Simulation summary

Hg2O (P3121)
functional: r2SCAN+rVV10
net magnetization: 0.00 μ_B/atom